DFT results

elementary step CH3CH2I* ⟶ C2H5* + I* on a Ru(0001) surface precovered with 1,5-cyclooctadiene at 1.3 nm⁻², 1.59 nm² cell, cod: 1,5-cyclooctadiene by optB88-vdW//rev-vdW-DF2 (remark: the same calculation in rev-vdW-DF2 missed its lab check on clean surfaces' barriers; any barrier to entering the layer is left out; further bonds break past the saddle) -> saddle-point energy with respect to the gaseous reactant -1.09 eV